Computed values

| Formula | Space group | Method | Result |
|---|---|---|---|
| Co₂NiGe | P4/mmm, No. 123 | r²SCAN+SOC | orbital moments (spins along c, Co) 0.055 μB; orbital moments (spins along a, Co) 0.053 μB |
| Sr(SeH)Br | C2/m, No. 12 | r²SCAN+rVV10 | electron mass (at 5° from the normal to the ab plane) 0.51 m_e; electron mass (at 5° from a) 0.69 m_e; electron mass (along b) 0.70 m_e |
| Zr₂PdN | Cmcm, No. 63 | DFT (r2SCAN) | states at the Fermi level per eV per atom of its element (Zr 4d) 1.10; states at the Fermi level per eV per atom of its element (Pd 4d) 0.30; states at the Fermi level per eV per atom of its element (N 2p) 0.14 |
| HfAu₅ | C2/m, No. 12 | DFT (r2SCAN) | states at the Fermi level 0.41 per eV per atom |